Calculated properties

Calculations on the surface reaction Ir(C$_{2}$H$_{4}$)$_{2}$_ads → Ir(C$_{2}$H$_{4}$)_ads + C$_{2}$H$_{4}$_ads over Ir(111) with rev-vdW-DF2 yield an Ir–C distance in the transition state, breaking bond of 2.86 Å, a ν‡ (magnitude of the imaginary frequency, fixed slab) of 80 cm⁻¹, a net QTAIM charge on the adsorbate in the transition state of -0.05 e and a ZPE difference between transition state and initial state of -0.06 eV.

Calculations on the reaction Ir(cyclo[C(CHCH3)CHCHCHCH])(cod)* → Ir(cod)* + cyclo[C(CHCH3)CHCHCHCH]* on Al/Ir-terminated IrAl(110) (cod: 1,5-cyclooctadiene) with rev-vdW-DF2 yield an Ir–C distance in the transition state, breaking bond of 2.79 Å, a ν‡ (magnitude of the imaginary frequency, fixed slab) of 27 cm⁻¹, a net QTAIM charge on the adsorbate in the transition state of -1.22 e and a ZPE difference between transition state and initial state of -0.04 eV.

With rev-vdW-DF2, we obtain for the reaction Ir(EtCp)* → Ir* + (EtCp)* on Si-terminated IrSi(011) (axes b < a < c) (remark: DFT didn't follow the whole path) an Ir–C distance in the transition state, breaking bond of 2.11 Å, a ν‡ (magnitude of the imaginary frequency, fixed slab) of 57 cm⁻¹, a net QTAIM charge on the adsorbate in the transition state of -0.88 e and a ZPE difference between transition state and initial state of -0.06 eV.